{"compound": "gas-phase reaction cyclo[C(CH3)CH2CH2CHCHCH] → cyclo[C(CH3)CHCH2CHCHCH] + H", "method": "a collision-limit estimate on ωB97M(2)//PBE0-D3(BJ) with Lindemann falloff", "remark": "not checked against measurements", "log10 of the upper limit to the rate constant in s⁻¹ at 300 °C in 100 Pa of N2": -12.6}